Task: estimate the PET-OMAD-S (machine-learned potential) result for tetragonal In2CaTe4 (I4/m).
Answer: wavenumber of the lowest-lying optical phonon at the Brillouin zone centre (negative if imaginary) -31.19 cm^-1

Task: estimate the DFT-PBEsol result for tetragonal Zn6CoSr (P4/mmm).
Answer: net magnetic moment μ 0.09 μB/atom